Computed values

Within revM06, ordered KSbS₀.₅TeSe₀.₅ (P1) (remark: doubtful: it includes the strain energy of another functional's geometry) is found to have an energy of mixing ΔE_mix (reference states: K₂Sb₂SSe₃ and K₂Sb₂STe₃, both in space group P1) of 16.08 meV atom⁻¹.